r2SCAN predicts that Au2Al (space group C2/m) has a lattice parameter along the a axis of 10.14 Å, a lattice constant b of 3.422 Å, a c-axis lattice parameter of 6.313 Å, a crystallographic density Dx of 13.62 g cm⁻³, a mean NN distance of 2.563 Å and an angle between the a and c axes of the conventional cell of 110.4 deg. r2SCAN gives HfNi2Si2 (space group #139) a lattice parameter along the a axis of 3.722 Å, a c-axis lattice parameter of 9.607 Å, a crystallographic density Dx of 8.784 g cm⁻³ and a mean NN distance of 2.370 Å. HSE06 predicts that Cs2KRbPt2C4 (space group Cm) (-3% biaxial strain in the (010) plane) has a lattice parameter along the a axis of 13.75 Å, a lattice constant b of 5.667 Å, a c-axis lattice parameter of 9.301 Å, a crystallographic density Dx of 5.155 g cm⁻³, a mean NN distance of 2.147 Å and a shortest Rb nearest-neighbour distance of 3.250 Å. r2SCAN gives Mg2Pt2Ga (space group #12) a lattice parameter along the a axis of 8.730 Å, a lattice constant b of 5.517 Å, a c-axis lattice parameter of 4.060 Å, a crystallographic density Dx of 9.751 g cm⁻³, a mean NN distance of 2.602 Å and a mean interatomic distance between platinum and its 10 nearest neighbouring atoms of 2.742 Å.